Calculated properties

We ran r2SCAN ΔSCF on r2SCAN+rVV10 geometries on a C atom (bonded to 2 H, C and Al; one of 3 alike) of intact adsorbed AlEt3 on OH-terminated amorphous SiO2 (4.1 OH nm⁻²) (areal coverage of 0.69 per square nanometer) (remark: its lab check passed, but had no case like this; one small patch, and a learned potential made the glass; the surface is metastable, as it has a lower form; at best metastable, as a reacted form is lower) and found that its C 1s binding energy (referenced to the vacuum level of the adsorbate-free surface, calibrated to one measured line) is 288.39 eV.

We ran r2SCAN ΔSCF on r2SCAN+rVV10 geometries on a C atom (in C2H7OSi; bonded to 3 H and Si; one of 2 alike) of the adsorbed product of the step O-SiMe2(NMe2)* + H2O → O-SiMe2(OH)* + HNMe2 (earlier: SiMe2(NMe2)2 binds at O-H and loses NMe2 as HNMe2) on hydroxylated monoclinic HfO2(-111), with 2.3 terminal OH and 2.3 bridging OH per nm² (coverage 0.76 per nm²) (remark: its lab check passed, but had no case like this; the product may have lower forms) and found that its C 1s binding energy (referenced to the vacuum level of the adsorbate-free surface, calibrated to one measured line) is 289.31 eV.

When a C atom (bonded to H and 2 O) of intact adsorbed HCOOH on a-Al2O3 (7.2 F/nm²) (areal coverage of 0.90 per square nanometer) is calculated with HSE06 ΔSCF on r2SCAN+rVV10 geometries (remark: its lab check passed, but had no case like this; one small patch, and a learned potential made the glass; the surface is metastable, as it has a lower form; less sure, as electrons probably drifted into a level that the hole pulls down), the C 1s binding energy (referenced to the vacuum level of the adsorbate-free surface, calibrated to one measured line) is 297.05 eV.

When a C atom (in C2H6N; bonded to 3 H and N; C-N 1.47 Å) of reacted Ta(NMe2)5 (split into C8H24N4Ta (on Mo and O) and C2H6N (on Mo)) on Mo(110) surface with a 1/2 ML (2×1) oxygen overlayer in threefold sites (areal coverage of 0.89 per square nanometer) is calculated with r2SCAN ΔSCF on r2SCAN+rVV10 geometries (remark: its lab check passed, but had no case like this; other products may be lower), the Fermi-referenced C 1s XPS binding energy calibrated to a single measured peak is 285.21 eV.

We ran RPBE ΔSCF on r2SCAN+rVV10 geometries on a C atom (bonded to 3 H, and to 3 Ru of the surface) of intact adsorbed CH2 on Ru(0001), with a full layer of H in fcc hollows (coverage 0.99 per nm²) (remark: a bond of the surface opens) and found that its Fermi-referenced C 1s XPS binding energy calibrated to a single measured peak is 283.96 eV.

We ran PBEsol ΔSCF on r2SCAN+rVV10 geometries on a C atom (bonded to O and 2 C) of intact adsorbed acetylacetone (enol) on pristine TiN(100) (areal coverage of 0.86 per square nanometer) (remark: its lab check passed, but had no case like this) and found that its Fermi-referenced C 1s XPS binding energy calibrated to a single measured peak is 285.99 eV.

We ran PBEsol ΔSCF on r2SCAN+rVV10 geometries on a C atom (in C2H4O; bonded to 3 H and C) of reacted MeCHO (inserted into a surface Si-N bond) on amorphous Si3N4 bearing 4.3 NH2 groups and 4.3 NH groups per square nanometer (areal coverage of 0.86 per square nanometer) (remark: its lab check passed, but had no case like this; one small patch, and a learned potential made the glass; the surface is metastable, as it has a lower form; other products may be lower) and found that its C 1s binding energy (referenced to the vacuum level of the adsorbate-free surface, calibrated to one measured line) is 289.23 eV.

When a C atom (bonded to 3 C and Pt) of intact adsorbed Pt(MeCp)Me3 on clean amorphous InGaZnO4 surface (areal coverage of 0.86 per square nanometer) is calculated with HSE06 ΔSCF on r2SCAN+rVV10 geometries (remark: its lab check passed, but had no case like this; one small patch, and a learned potential made the glass), the C 1s binding energy (referenced to the vacuum level of the adsorbate-free surface, calibrated to one measured line) is 291.21 eV.